Simulation summary

amorphous SiO2 with 4.1 F per nm², etch step (*O)3SiF + CH3F(g) → (*O)2SiF2 + *OCH3 (CH3F breaking the Si-O back bond), at the Si that starts bonded to F at 1.56, O at 1.61, O at 1.62 and O at 1.64 Å, whose 1.61 Å bond breaks, 1.45 nm² cell by r2SCAN+rVV10 (remark: one edge is a state of the slab's back; one patch of a glass that a learned potential made; one site of one small amorphous model; the surface is metastable, as it has a lower form) → energy of the highest occupied state of the initial slab, referenced to vacuum -8.84 eV, E_LUMO − E_vac of the slab before reaction -2.35 eV
otherwise hydrogen-terminated Si(001)-2×1 surface, reaction SnH3* + H* → SnH2* + H2(g) (elimination from an adsorbed fragment; the group's H leaves with the other site's H) at the two atoms of one dimer (Si-SnH3 and Si-H), 2.36 nm² cell by r2SCAN+rVV10 (remark: its k-points omit Γ, so the gap may be too wide; the path's product lies well above the lowest) → post-reaction HOMO level of the slab relative to E_vac (any gaseous by-product removed) -5.14 eV, E_LUMO of the reacted slab vs. vacuum (any gas-phase product removed) -3.91 eV
H/Si0.5Ge0.5(100)-(2×1) at a coverage of one H on each dimer atom, etch step (*Si)Si(OH)3 + H2O(g) → *SiH + Si(OH)4(g) (H2O breaking the last Si-Si back bond; once the site has reacted with 2 H2O), at the Si that starts bonded to O at 1.63, O at 1.64, O at 1.64 and Si at 2.35 Å, whose 2.35 Å bond breaks, 1.22 nm² cell by r2SCAN+rVV10 (remark: its k-points omit Γ, so the gap may be too wide; one random arrangement of the alloy) → energy of the highest occupied state of the initial slab, referenced to vacuum -5.15 eV, E_LUMO − E_vac of the slab before reaction -3.35 eV